According to HSE, the Cu_Ga defect in GaP (gallium phosphide) (charge -1, spin 1/2, about C1 symmetry, nucleus: P with 1 Cu at 2.29 Å and 3 Ga at 2.33 to 2.36 Å, 2.29 Å from the atom with the most spin) (remark: the isotropic part lacks core polarization) has an isotropic component of the phosphorus-31 hyperfine tensor of 117 MHz and a ³¹P anisotropic hyperfine coupling constant b (A∥ = a + 2b) of 39.8 MHz.